Computed values

crystal	symmetry	system	theory	remark	formation energy [eV]
tetragonal VRuMo2O10	P4, tetragonal	v_Mo^{0}, 28-atom cell, from the pure elements	HSE06 hybrid DFT	doubtful: it includes the strain energy of another functional's geometry	9.61
tetragonal MnNi5P	P4/mmm, tetragonal	P_Mn^{0}, 28-atom cell, from the pure elements	MACE-MPA-0 (machine-learned potential)	-	-0.43
trigonal TaSn2Pt2Se10	P-3m1, trigonal	Sn_Pt^{0}, 45-atom cell, from the pure elements	MS1	doubtful: it includes the strain energy of another functional's geometry	0.20
tetragonal FeCo3Al2	P4/mmm, tetragonal	Al_Fe^{0}, 24-atom cell, from the pure elements	r2SCAN meta-GGA	-	-0.51